Computed values

Zr7Se12S2 [#147] | a learned potential, on slabs that it relaxed and DFT didn't | ⟨γ⟩_Wulff (MLIP-relaxed slabs, not DFT-relaxed) 0.36 J m⁻² | relative area of the predominant {hkl} family on the equilibrium crystal shape (ECS), from MLIP-optimized slabs without DFT reoptimization 64 % | equilibrium morphology flatness from MLFF-optimised slabs without DFT re-optimisation 4.13 | equilibrium morphology elongation (slabs optimised with an ML potential, not with DFT) 1 | sphericity of the equilibrium crystal shape from slabs relaxed with a machine-learning potential rather than DFT 0.68
WC-type molybdenum mononitride, face: (0 0 1) | a learned potential, on slabs that it relaxed and DFT didn't | ⟨γ⟩_Wulff (MLIP-relaxed slabs, not DFT-relaxed) 2.42 J m⁻² | relative area of the predominant {hkl} family on the equilibrium crystal shape (ECS), from MLIP-optimized slabs without DFT reoptimization 32 % | equilibrium morphology flatness from MLFF-optimised slabs without DFT re-optimisation 1.02 | equilibrium morphology elongation (slabs optimised with an ML potential, not with DFT) 1 | sphericity of the equilibrium crystal shape from slabs relaxed with a machine-learning potential rather than DFT 0.97 | area fraction of {001} facets in the Wulff shape (MLIP-relaxed slabs, no DFT relaxation) 6 %
Cd17Te2 [#150] | a learned potential, on slabs that it relaxed and DFT didn't | ⟨γ⟩_Wulff (MLIP-relaxed slabs, not DFT-relaxed) 0.38 J m⁻² | relative area of the predominant {hkl} family on the equilibrium crystal shape (ECS), from MLIP-optimized slabs without DFT reoptimization 55 % | equilibrium morphology flatness from MLFF-optimised slabs without DFT re-optimisation 2.59 | equilibrium morphology elongation (slabs optimised with an ML potential, not with DFT) 1 | sphericity of the equilibrium crystal shape from slabs relaxed with a machine-learning potential rather than DFT 0.78
LaCuO2 [#194] | a learned potential, on slabs that it relaxed and DFT didn't | ⟨γ⟩_Wulff (MLIP-relaxed slabs, not DFT-relaxed) 0.94 J m⁻² | relative area of the predominant {hkl} family on the equilibrium crystal shape (ECS), from MLIP-optimized slabs without DFT reoptimization 49 % | equilibrium morphology flatness from MLFF-optimised slabs without DFT re-optimisation 1 | equilibrium morphology elongation (slabs optimised with an ML potential, not with DFT) 1.44 | sphericity of the equilibrium crystal shape from slabs relaxed with a machine-learning potential rather than DFT 0.93
LaGe (lanthanum monogermanide) [#63] | a learned potential, on slabs that it relaxed and DFT didn't | ⟨γ⟩_Wulff (MLIP-relaxed slabs, not DFT-relaxed) 1.01 J m⁻² | relative area of the predominant {hkl} family on the equilibrium crystal shape (ECS), from MLIP-optimized slabs without DFT reoptimization 49 % | equilibrium morphology flatness from MLFF-optimised slabs without DFT re-optimisation 1.01 | equilibrium morphology elongation (slabs optimised with an ML potential, not with DFT) 1.22 | sphericity of the equilibrium crystal shape from slabs relaxed with a machine-learning potential rather than DFT 0.91
Ba2As [P-3m1], face: (0 0 1) | a learned potential, on slabs that it relaxed and DFT didn't | ⟨γ⟩_Wulff (MLIP-relaxed slabs, not DFT-relaxed) 0.33 J m⁻² | relative area of the predominant {hkl} family on the equilibrium crystal shape (ECS), from MLIP-optimized slabs without DFT reoptimization 31 % | equilibrium morphology flatness from MLFF-optimised slabs without DFT re-optimisation 1.87 | equilibrium morphology elongation (slabs optimised with an ML potential, not with DFT) 1 | sphericity of the equilibrium crystal shape from slabs relaxed with a machine-learning potential rather than DFT 0.84 | area fraction of {001} facets in the Wulff shape (MLIP-relaxed slabs, no DFT relaxation) 31 %
ZrCu5 [#216], face: (1 0 0) | a learned potential, on slabs that it relaxed and DFT didn't | ⟨γ⟩_Wulff (MLIP-relaxed slabs, not DFT-relaxed) 2.03 J m⁻² | relative area of the predominant {hkl} family on the equilibrium crystal shape (ECS), from MLIP-optimized slabs without DFT reoptimization 31 % | equilibrium morphology flatness from MLFF-optimised slabs without DFT re-optimisation 1 | equilibrium morphology elongation (slabs optimised with an ML potential, not with DFT) 1 | sphericity of the equilibrium crystal shape from slabs relaxed with a machine-learning potential rather than DFT 0.98 | area fraction of {100} facets in the Wulff shape (MLIP-relaxed slabs, no DFT relaxation) 10 %
K2Mg3Mo6O16 [#164] | a learned potential, on slabs that it relaxed and DFT didn't | ⟨γ⟩_Wulff (MLIP-relaxed slabs, not DFT-relaxed) 0.84 J m⁻² | relative area of the predominant {hkl} family on the equilibrium crystal shape (ECS), from MLIP-optimized slabs without DFT reoptimization 53 % | equilibrium morphology flatness from MLFF-optimised slabs without DFT re-optimisation 2.56 | equilibrium morphology elongation (slabs optimised with an ML potential, not with DFT) 1 | sphericity of the equilibrium crystal shape from slabs relaxed with a machine-learning potential rather than DFT 0.79
3R-silver nickel oxide [#166] | a learned potential, on slabs that it relaxed and DFT didn't | ⟨γ⟩_Wulff (MLIP-relaxed slabs, not DFT-relaxed) 0.93 J m⁻² | relative area of the predominant {hkl} family on the equilibrium crystal shape (ECS), from MLIP-optimized slabs without DFT reoptimization 77 % | equilibrium morphology flatness from MLFF-optimised slabs without DFT re-optimisation 1 | equilibrium morphology elongation (slabs optimised with an ML potential, not with DFT) 1.6 | sphericity of the equilibrium crystal shape from slabs relaxed with a machine-learning potential rather than DFT 0.84
KHf12B16Bi7 [Pm] | a learned potential, on slabs that it relaxed and DFT didn't | ⟨γ⟩_Wulff (MLIP-relaxed slabs, not DFT-relaxed) 0.52 J m⁻² | relative area of the predominant {hkl} family on the equilibrium crystal shape (ECS), from MLIP-optimized slabs without DFT reoptimization 80 % | equilibrium morphology flatness from MLFF-optimised slabs without DFT re-optimisation 7.75 | equilibrium morphology elongation (slabs optimised with an ML potential, not with DFT) 1.01 | sphericity of the equilibrium crystal shape from slabs relaxed with a machine-learning potential rather than DFT 0.50